Simulation summary

bixbyite In2O3 (space group Ia-3), Be on In's site, charge +1, spin 1, on the In site with 6 O at a mean 2.19 Å, about C1 symmetry, nucleus: In with 6 O at 2.14 to 2.32 Å, 2.14 Å from the atom with the most spin
functional: PBEsol on HSE06 geometries
remark: a lower, rearranged state exists; the isotropic part lacks core polarization
¹¹⁵In isotropic hyperfine constant: -63.9 MHz
b(¹¹⁵In) (A∥ = a + 2b): -1.06 MHz